Task: estimate the r2SCAN result for ZnCuZr6 (Pm-3, No. 200).
Answer: NN Zr–Zr separation 2.71 Å, Zr–Cu nearest-neighbor distance 3.05 Å and Zr–Zn nearest-neighbor distance 3.06 Å

Task: estimate the r2SCAN+U result for Ac2CeRb3O6 (C2/m, No. 12).
Answer: m_e* 0.57 m₀

Task: estimate the HSE06 result for ThBaK2Te4 (P2/m, No. 10).
Answer: theoretical E_g^dir 1.95 eV, theoretical band gap in the presence of spin-orbit coupling 1.75 eV and theoretical min. direct gap (incl. SOC) 1.75 eV

Task: estimate the r2SCAN result for CdCu2SiSe3S (Cm, No. 8).
Answer: bulk modulus B 70 GPa

Task: estimate the r2SCAN result for Zn2AgMg3 (P4/mmm, No. 123).
Answer: real permittivity ε′ at 633 nm -30 and imaginary permittivity ε″ at 633 nm 15

Q: What does r2SCAN give for Cu3AgF6 (C2/m, No. 12)?
A: The C11 is 140 GPa, the C12 is 97.9 GPa, the C13 is 72.7 GPa, the C22 is 174 GPa, the C23 is 55.6 GPa and the C33 is 63.7 GPa.

Task: estimate the r2SCAN result for AlAuSr (P213, No. 198).
Answer: CIELAB lightness 81, redness (a*) 0.00, b* 3 and C* (CIELAB color) 3

Q: What does r2SCAN+rVV10 give for FrCeS2 (R-3m)?
A: The average Bader charge of Fr is 0.79 e, the average Bader charge of Ce is 1.89 e and the average Bader charge of S is -1.34 e.

Task: estimate the r2SCAN result for Pd8MgTe2 (P-1, No. 2).
Answer: main component V_zz of the EFG tensor at Mg 1.98 ×10²¹ V/m², η of the EFG at Mg 0.23, magnitude of e²qQ/h at the Mg site 9.51 MHz, highest ν_NQR(Mg) 2.82 MHz, main component V_zz of the EFG tensor at Te -6.64 ×10²¹ V/m² and η of the EFG at Te 0.96

Task: estimate the r2SCAN+rVV10 result for Rb2NaBiCl6 (P21/c).
Answer: formation energy relative to the convex hull 8 meV atom⁻¹, crystal binding energy relative to isolated atoms 3.22 eV/atom, mass density 3.44 g cm⁻³ and E_form (SOC) -1.850 eV/atom

Task: estimate the r2SCAN result for InAuRa2O4 (P4/mmm, No. 123).
Answer: average Bader charge of Ra 1.59 e, average Bader charge of Au 0.15 e, average Bader charge of In 1.96 e and average Bader charge of O -1.32 e

Q: What does HSE06 give for BiPbAgF6 (P-31c, No. 163)?
A: The theoretical energy gap is 4.58 eV.

Task: estimate the r2SCAN result for Zn2SrP2 (I4/mmm, No. 139).
Answer: bulk modulus B 63 GPa

Q: What does r2SCAN give for NiSr2Ge3 (Pmm2, No. 25)?
A: The cell volume per atom is 23.6 Å^3/atom.

Task: estimate the r2SCAN result for Li10N3Br (P-6m2, No. 187).
Answer: effective mass of holes in the a–b plane 2.1 m₀ and hole mass parallel to the c-axis 3.0 m₀

Q: What does r2SCAN give for GaPtRhLi (F-43m, No. 216)?
A: The average Bader volume of Li is 2.8 Å3, the average Bader volume of Rh is 17.7 Å3, the average Bader volume of Pt is 20.9 Å3 and the average Bader volume of Ga is 10.8 Å3.

Task: estimate the r2SCAN+rVV10 result for C30H40N2O2S4 (P-1, No. 2).
Answer: m_e* 2.10 m₀

Task: estimate the r2SCAN result for In2Ca5As (I4/mcm, No. 140).
Answer: formation energy per atom -0.64 eV/atom

Task: estimate the r2SCAN+rVV10 result for C12H10N2NiO4 (C2/c, No. 15).
Answer: C44 9.0 GPa, C55 5.1 GPa, C66 4.0 GPa, C15 0.5 GPa, C25 -2.3 GPa and C35 -3.0 GPa

Task: estimate the r2SCAN result for Pt8Ge (I4/mmm).
Answer: formation energy per atom -0.09 eV/atom

Task: estimate the r2SCAN result for PtCoV2 (P4/mmm, No. 123).
Answer: maximum local spin magnetic moment μ_spin within a sphere 1.13 μ_B

Q: What does r2SCAN give for Al3CoLa3Ge2 (P-62m, No. 189)?
A: The Co–Al nearest-neighbor distance is 2.70 Å, the La–Co nearest-neighbor distance is 2.91 Å and the Al–Ge nearest-neighbor distance is 2.93 Å.

Task: estimate the r2SCAN+rVV10 result for AgBa6N2 (C2/m, No. 12).
Answer: bulk modulus B 12 GPa

Task: estimate the r2SCAN result for RuV3Zr2 (P63/mmc, No. 194).
Answer: intraband plasma frequency 2.80 eV, r.m.s. Fermi speed 2.60 ×10⁵ m/s, ρλ 17.9 ×10⁻¹⁶ Ω m², minimum plasma frequency 2.67 eV, highest plasma frequency ω_p in any direction 2.86 eV and resistivity scaling figure of merit ρλ for the best axis 17.0 ×10⁻¹⁶ Ω m²